Calculations on Y/P co-doped tetragonal HfO₂ (P42/nmc) with 6.25% Y and 6.25% P on the cation sites (fully relaxed, single Hf₂₈Y₂P₂O₆₄ SQS) with r²SCAN+rVV10 (remark: the tetragonal cell is distorted, and is tetragonal only on average) yield a mean Y charge state from Bader partitioning, positive for electron loss of 2.27 e, a mean Hf charge state from Bader partitioning, positive for electron loss of 2.74 e, a mean P charge state from Bader partitioning, positive for electron loss of 3.87 e and a mean O charge state from Bader partitioning, positive for electron loss of -1.39 e.

Calculations on HfO₂ + 12.5 at.% Y (cation basis), orthorhombic Pbca, antipolar, with 3.12% of O sites empty to balance the dopant charge (ε_xx = ε_yy = +2% referred to the polar phase's (001) plane, this phase's own lowest-energy orientation, one SQS realization, Hf₂₈Y₄O₆₂) with r²SCAN+rVV10 yield a mean Y charge state from Bader partitioning, positive for electron loss of 2.25 e, a mean Hf charge state from Bader partitioning, positive for electron loss of 2.72 e and a mean O charge state from Bader partitioning, positive for electron loss of -1.38 e.

With r²SCAN+rVV10, we obtain for antipolar o-HfO₂ (Pbca) with 6.25% of cation sites occupied by Y and 6.25% by Nb (ε_xx = ε_yy = 0% referred to the polar phase's (001) plane, this phase's own lowest-energy orientation, one SQS realization, Hf₂₈Y₂Nb₂O₆₄) a mean Y charge state from Bader partitioning, positive for electron loss of 2.25 e, a mean Hf charge state from Bader partitioning, positive for electron loss of 2.73 e, a mean Nb charge state from Bader partitioning, positive for electron loss of 2.89 e and a mean O charge state from Bader partitioning, positive for electron loss of -1.35 e.

Calculations on polar orthorhombic (Pca21) ZrO₂ with Y on 12.5% of the cation sites and compensating vacancies on 3.12% of the O sites ((001) film, in-plane biaxial strain 0%, a single quasi-random Zr₂₈Y₄O₆₂ configuration) with r²SCAN+rVV10 (remark: a more distorted form of the stress-free polar phase is lower) yield a mean Y charge state from Bader partitioning, positive for electron loss of 2.26 e, a mean Zr charge state from Bader partitioning, positive for electron loss of 2.68 e and a mean O charge state from Bader partitioning, positive for electron loss of -1.36 e.